Compound; Space group; System; Theory; Remark; Result; expt.
CdCu2S3SeSn; Cm, no. 8; -; r²SCAN; -; "r2SCAN λ_ep at a hole doping of 0.1 h⁺/atom 0.19; r2SCAN logarithmically averaged phonon energy ħω_log at a doping of 0.1 holes per atom 12.4 meV; superconducting critical temperature T_c at a hole doping of 0.1 per atom (anisotropic theory, r2SCAN) 0.0 K; r2SCAN superconducting transition temperature at a doping of 0.1 holes per atom 0.0 K"; -
CdGdSn; P63/mmc, no. 194; -; Meep, on r2SCAN; -; "extinction ratio of the wire grid at 365 nm 31.8 dB; 365 nm transmittance as a wire-grid polarizer 65 %"; -
Hf3Si2; P4/mbm, no. 127; -; r²SCAN; -; "ω_p,mid/ω_p,max (principal values) 0.82; solar absorptivity of a planar surface 48 %; luminous transmittance in daylight (10 nm film) 26 %; plasmonic quality factor −ε_1/ε_2 at 633 nm 0.00; power reflection coefficient at 633 nm 49 %; reflectance difference between polarizations at 633 nm 0 points"; -
CaIn2P2; P63/mmc, no. 194; gap: HSE06; Meep, on r2SCAN+rVV10 with the gap of HSE06; -; "best focus (BF) difference between two pitches on the photomask 11.7 nm; dense-line contrast of the mask 91.5 %"; -
Ba5Bi2O2; P4/mmm; -; r²SCAN; -; static dielectric constant κ 40.6; -
GaNi3Ti4; R-3m, no. 166; -; r²SCAN; -; "transport spin polarization (negative if minority spins dominate) 0.00 %; lowest Drude plasma frequency in any crystal direction 1.59 eV; largest principal plasma frequency 2.60 eV; ρ × λ 17.0 10⁻¹⁶ Ω m²; resistivity × electron MFP, best axis 13.5 10⁻¹⁶ Ω m²; resistivity scaling figure of merit ρ_0 × λ (worst axis) 35.4 10⁻¹⁶ Ω m²"; -
Ba5Zn6; Cmmm, no. 65; -; r2SCAN+rVV10; -; average volume per atom 32.3 Å³ per atom; -
Ga2Ni3Zr; P6/mmm, no. 191; -; r²SCAN; -; "hyperbolic window width ΔE 0.00 eV; chroma in the L*a*b* color space 5; L* value 76.3; colour coordinate a* 2; CIELAB b* 5; smallest principal plasma frequency ħω_p 2.04 eV"; -
Ba4Hf3O10; I4/mmm, no. 139; -; r²SCAN; without LO-TO splitting; ω_max(Γ) 709 cm⁻¹; -
Au2Mg3Zn (010) surface; Cmmm, no. 65; -; r²SCAN; -; E_vac − E_F 3.89 eV; -
LaO12Sr3Ta3; R3m, no. 160; -; HSE; -; average volume per atom 13.1 Å³ per atom; -
BiP5; P21, no. 4; -; r²SCAN; -; "volumetric mass density 4.48 g/cm3; atomization energy per atom 3.17 eV/atom"; -
NaPbF3; Pnma; -; r²SCAN; -; "shear modulus G 21 GPa; Young's modulus E 56 GPa"; -
Zn2TiO4; C2/m; -; HSE; -; theoretical bandgap 3.98 eV; Zn2TiO4 (cubic inverse spinel, Fd-3m): optical gap 3.44 eV (direct Tauc plot, phase assigned within multiphase powder, diffuse reflectance Tauc plot)
TlCrP2O7; P21/c; -; Boltzmann equation in r2SCAN+U; without scattering by spins; "ratio of κ_ph along the most conductive direction to that along the least conductive (300 K, Boltzmann equation, r²SCAN+U) 1.31; smallest principal value of the lattice thermal conductivity tensor at 300 K from the Boltzmann transport equation with r²SCAN+U 1.23 W/(m·K); r2SCAN+U direction-averaged lattice thermal conductivity κ_L at 300 K 1.41 W/(m·K)"; -
Sb2TeS2; R-3m; -; phonons at Γ and the response to a field (r2SCAN+rVV10); -; effective polar optical phonon energy 26 meV; -